Simulation summary

Al$_{0.25}$Si$_{0.125}$O$_{0.625}$ glass, W substituting for Al (W$_\text{Al}$) | HSE06 hybrid DFT (remark: this method missed its lab check; a learned potential made the glass; HSE06 spreads holes too much in silica; often inside a band) | standard deviation over sites of the vertical level above valence band (charge 0 to -1): 0.20 eV